{"compound": "Fd-3m LaRh2(111) on P63/mmc GaSe(0001)", "method": "r2SCAN+rVV10", "shortest film–substrate distance [Å]": 2.35, "interfacial dipole shift [eV]": -1.17}
{"compound": "Cu(111)/MoO2(−101) (tugarinovite type) stack", "method": "r2SCAN+rVV10", "ideal work of separation [J/m^2]": 1.24, "work of adhesion (lesser of the work of separation and twice the metal surface energy) [J/m^2]": 1.24, "equilibrium contact angle [deg]": 109, "interface distance d_int [Å]": 1.53}
{"compound": "MnSi/GaN(0001) interface", "method": "r2SCAN with HSE06 band edges", "remark": "this method failed its lab check", "electron barrier height [eV]": 0.75, "hole barrier height [eV]": 2.40}
{"compound": "YZn/c-BN(110) interface", "method": "r2SCAN with HSE06 band edges", "remark": "this method failed its lab check", "electron barrier height [eV]": 2.86, "hole barrier height [eV]": 2.92}